Simulation summary

With r2SCAN+rVV10, we obtain for Ba2Sr3CaTe6 in C2/m a nearest neighbours (Ca–Te) of 3.29 Å, a nearest neighbours (Sr–Te) of 3.30 Å and a nearest neighbours (Ba–Te) of 3.41 Å.
With r2SCAN, we obtain for tetragonal Hf$_2$FePt$_9$ in P4/mmm a nearest neighbours (Fe–Pt) of 2.76 Å, a nearest neighbours (Pt–Pt) of 2.76 Å and a nearest neighbours (Hf–Pt) of 2.80 Å.
Calculations on hexagonal YIrSn in P$\bar{6}$2m with r2SCAN yield a nearest neighbours (Ir–Sn) of 2.76 Å and a nearest neighbours (Y–Ir) of 3.00 Å.
Calculations on monoclinic C$_{10}$H$_{16}$I$_2$N$_2$O$_2$ in P2$_1$/c with r2SCAN+rVV10 yield a nearest neighbours (H–O) of 0.98 Å, a nearest neighbours (H–N) of 1.04 Å, a nearest neighbours (C–H) of 1.08 Å, a nearest neighbours (C–C) of 1.37 Å and a nearest neighbours (H–I) of 2.48 Å.